First-principles data

## alpha-LiAlSi$_2$O$_6$, Al$_{\mathrm{Si}}$ center, at the allowed chemical potentials that minimize its formation energy
r²SCAN with HSE06 band edges results
charge-state +2 formation energy (E$_F$ at the VB maximum): 2.70 eV
charge-state +1 formation energy (E$_F$ at the VB maximum): 2.26 eV
charge-state 0 formation energy (E$_F$ at the VB maximum): 2.31 eV
charge-state -1 formation energy (E$_F$ at the VB maximum): 3.82 eV

## 1T-ZrSe$_2$, Br$_{\mathrm{Se}}$ center, at the allowed chemical potentials that minimize its formation energy
r²SCAN+rVV10 with HSE06 band edges results
remark: further charges may be stable
charge-state +1 formation energy (E$_F$ at the VB maximum): -0.77 eV
charge-state 0 formation energy (E$_F$ at the VB maximum): 0.19 eV

## CsCdP3O9 (space group Pnma), C on O's site, site 4c at 0.29 0.25 0.32, in the growth that favours it most
r²SCAN with HSE06 band edges results
charge-state +2 formation energy (E$_F$ at the VB maximum): -0.15 eV
charge-state 0 formation energy (E$_F$ at the VB maximum): 4.47 eV
charge-state -1 formation energy (E$_F$ at the VB maximum): 7.36 eV
charge-state -2 formation energy (E$_F$ at the VB maximum): 12.83 eV

## Ag$_2$ScInO$_4$ (space group P$\bar{3}$m1, no. 164), V$_{\mathrm{Sc}}$ center, host decomposition products as atomic reservoirs
r²SCAN with HSE06 band edges results
remark: further charges may be stable
charge-state +1 formation energy (E$_F$ at the VB maximum): 5.80 eV
charge-state -1 formation energy (E$_F$ at the VB maximum): 6.26 eV
charge-state -2 formation energy (E$_F$ at the VB maximum): 6.69 eV
charge-state -3 formation energy (E$_F$ at the VB maximum): 8.02 eV

## 1T-HfS$_2$ (space group P$\bar{3}$m1, no. 164), F$_{\mathrm{S}}$ center, at the allowed chemical potentials that minimize its formation energy
r²SCAN+rVV10 with HSE06 band edges results
remark: further charges may be stable
charge-state +1 formation energy (E$_F$ at the VB maximum): -0.66 eV
charge-state 0 formation energy (E$_F$ at the VB maximum): 1.18 eV

## tetragonal Be2GeSiAs4 (space group I-4), Ce-on-Ge substitution, at the allowed chemical potentials that minimize its formation energy
r²SCAN with HSE06 band edges results
charge-state +2 formation energy (E$_F$ at the VB maximum): 3.66 eV
charge-state +1 formation energy (E$_F$ at the VB maximum): 3.19 eV
charge-state 0 formation energy (E$_F$ at the VB maximum): 3.13 eV
charge-state -1 formation energy (E$_F$ at the VB maximum): 3.82 eV
charge-state -2 formation energy (E$_F$ at the VB maximum): 5.82 eV

## HgTe (space group P3221), Ag on Hg's site, in the growth that favours it most
r²SCAN+rVV10 with HSE06 band edges results
charge-state 0 formation energy (E$_F$ at the VB maximum): 0.51 eV
charge-state -1 formation energy (E$_F$ at the VB maximum): 0.52 eV

## La$_3$AgO$_6$ (space group P2/m, no. 10), V$_{\mathrm{La}}$ center, Wyckoff position 2n (0.39, 0.5, 0.23), in equilibrium with the host's decomposition products
r²SCAN with HSE06 band edges results
remark: further charges may be stable
charge-state +1 formation energy (E$_F$ at the VB maximum): 2.61 eV
charge-state 0 formation energy (E$_F$ at the VB maximum): 3.71 eV
charge-state -1 formation energy (E$_F$ at the VB maximum): 5.22 eV
charge-state -2 formation energy (E$_F$ at the VB maximum): 7.43 eV
charge-state -3 formation energy (E$_F$ at the VB maximum): 8.83 eV

## In2(CN2)3 (space group R-3c), Sm on In's site, in equilibrium with the phases into which the crystal would decompose
r²SCAN with HSE06 band edges results
charge-state 0 formation energy (E$_F$ at the VB maximum): 0.52 eV

## BaAl(BO$_3$)F$_2$ (space group P$\bar{6}$2c, no. 190), Be$_{\mathrm{B}}$ center, at the allowed chemical potentials that minimize its formation energy
r²SCAN with HSE06 band edges results
remark: further charges may be stable
charge-state 0 formation energy (E$_F$ at the VB maximum): 3.07 eV
charge-state -1 formation energy (E$_F$ at the VB maximum): 4.68 eV

## SrZr(PO4)2 (space group P-1), interstitial Zr, in the growth that favours it most
r²SCAN with HSE06 band edges results
charge-state +4 formation energy (E$_F$ at the VB maximum): -8.88 eV
charge-state +3 formation energy (E$_F$ at the VB maximum): -5.80 eV
charge-state +2 formation energy (E$_F$ at the VB maximum): -2.02 eV
charge-state +1 formation energy (E$_F$ at the VB maximum): 2.15 eV
charge-state -1 formation energy (E$_F$ at the VB maximum): 12.89 eV
charge-state -2 formation energy (E$_F$ at the VB maximum): 18.94 eV

## HgCd3Te4 (space group P-43m), N on Te's site, in the growth that favours it most
r²SCAN+rVV10 with HSE06 band edges results
charge-state +1 formation energy (E$_F$ at the VB maximum): 4.57 eV
charge-state 0 formation energy (E$_F$ at the VB maximum): 4.18 eV
charge-state -1 formation energy (E$_F$ at the VB maximum): 4.22 eV